Computed values

[optB86b-vdW] Al4In2N3P3 (Cm), Se_P defect (next to 2 Al and 2 In), 16.7% Se substitution: density of states within about 0.4 eV of the Fermi level = 0.144 states/eV per atom
[HSE06 hybrid DFT] lanthanum cobalt germanide LaCoGe3 (I4mm), (100) slab, 4.3 Å thick (remark: doubtful: it includes the strain energy of another functional's geometry): surface energy = 1.2 J/m2
[DFT (PBEsol)] cubic perovskite URbO3, Cs_Rb defect, substituted fraction x = 1/8: lattice constant a = 4.316 Å, mean distance from the doped site to its 12 nearest neighbours = 3.085 Å, change in volume per atom = 0.408 %
[HSE06 hybrid DFT] WTe2 (P-6m2), sheet, 1 layer: electron affinity = 3.5 eV
[DFT (PBEsol)] alpha-quartz SiO2, Yb_Si defect, substituted fraction x = 1/9: net spin moment of the cell = 2 μB, largest spin moment on one atom = 0.964 μB
[HISS] Al2PAs (I-42d), (110) surface, 9.8 Å film (remark: doubtful: it includes the strain energy of another functional's geometry): surface energy = 1.0 J/m2
[DFT (PBEsol)] LaCe2Sn3Bi6 (C2/m): volume = 28 Å³/atom
[PET-OMAD-S (machine-learned potential)] intermetallic Y3PdPtCd4 (Cm): volume = 22 Å³/atom
[PET-MAD-S 1.6 (machine-learned potential)] intermetallic RhAu7 (Fm-3m), Ag_Au defect (next to 12 Au), substituted fraction x = 1/28: substitution energy = -0.2 eV
[r2SCAN meta-GGA] Sn4MnTeSe4 (I4/m): net moment = 0.5 μB/atom
[revTPSS] protactinium phosphide Pa3P4 (I-43d), neutral H_i defect, supercell size: 28 atoms, chemical potential limit: Pa-rich (remark: doubtful: it includes the strain energy of another functional's geometry): defect formation energy = 0.4 eV
[r2SCAN meta-GGA] intermetallic Au2AgIn2Sn (P-4m2), Zn_Au defect, substituted fraction x = 1/8: substitution energy = 0.6 eV
[CAM-B3LYP] Ga8S8TeSe3 (Pmm2): calculated band gap = 5.9 eV
[rVV10] Heusler AlRu2Nb: density of states within about 0.4 eV of the Fermi level = 0.115 states/eV per atom
[HSE12] intermetallic La2ZnIn(110) surface (P4/mmm), 8.0 Å thick (remark: doubtful: it includes the strain energy of another functional's geometry): surface energy = 0.9 J/m2
[DFT (PBEsol)] YIrSn (Pnma), (001) surface, 15.9 Å film: density of states within about 0.2 eV of the Fermi level = 0.580 states/eV per atom
[r2SCAN+D3(BJ)-ATM] gallium aluminum phosphide Ga2AlP3 (Pm), neutral V_Al defect (site 1 of 2), 24-atom supercell, referenced to the pure elements (remark: doubtful: it includes the strain energy of another functional's geometry): defect formation energy = 5.2 eV
[PBEsol+SOC] intermetallic TaCo4Al3 (I4/mmm): net moment = 0.3 μB/atom
[r2SCAN meta-GGA] PdCrO4 (Cmmm), (100) surface, 9.4 Å film: mean distance to the nearest neighbour = 1.876 Å, distance between the film's outermost nuclei = 8.955 Å, shortest distance between two atoms = 1.690 Å
[BLYP] YScTe (P4/nmm) (remark: doubtful: it includes the strain energy of another functional's geometry): energy of formation = -0.8 eV/atom
[vdW-DF-cx] CsRbPdSe2 (Imm2), (100) surface, 15.3 Å film: electron affinity = 2.7 eV
[HSE06 hybrid DFT] intermetallic PtPd5(11-20) surface (P-6m2), 4.1 Å thick: calculated band gap = 0.0 eV
[SCAN+rVV10] scandium nitride Sc2N (I41/amd): density of states within about 0.2 eV of the Fermi level = 0.924 states/eV per atom
[DFT-LDA] intermetallic LaYAl2(110) surface (P4/mmm), 15.5 Å thick: work function = 3.3 eV
[DFT (PBEsol)] Sn4Ge3Si3 (Cm): lattice constant a = 7.262 Å, lattice constant b = 4.199 Å, lattice constant c = 17.48 Å
[DFT (PBEsol)] intermetallic TaMnRuGa(110) surface (F-43m), 8.5 Å thick: net moment = 0.4 μB/atom
[GAM] intermetallic Mn4FeNi5(110) surface (C2/m), 7.7 Å thick (remark: doubtful: it includes the strain energy of another functional's geometry): surface energy = 1.9 J/m2
[r2SCAN meta-GGA] intermetallic FePdNi4(100) surface (C2/m), 11.3 Å thick: mean distance to the nearest neighbour = 2.449 Å, distance between the film's outermost nuclei = 9.977 Å, shortest distance between two atoms = 2.379 Å
[r2SCAN meta-GGA] rubidium potassium copper hydride RbKCu2H4 (F-43m) (remark: doubtful: the cell and its end members may not have kept one structure): energy of mixing from KCuH2 and RbCuH2 in the I-42d structure = 3.236 meV/atom
[r2SCAN+rVV10] Ta5Co (Cmmm), (010) surface, 13.3 Å film: surface energy = 3.0 J/m2
[r2SCAN meta-GGA] Zr2N2Te(11-20) surface (P63/mmc), 7.3 Å thick: mean distance to the nearest neighbour = 2.265 Å, distance between the film's outermost nuclei = 7.424 Å, shortest distance between two atoms = 2.064 Å
[DFT (PBEsol)] yttrium indium sulfide Y3InS (Cmcm): density of states within about 0.4 eV of the Fermi level = 0.743 states/eV per atom